When Cd3PFI2 in Pm is calculated with PBEsol, the mean distance from the F site to its 3 nearest neighbours is 2.356 Å.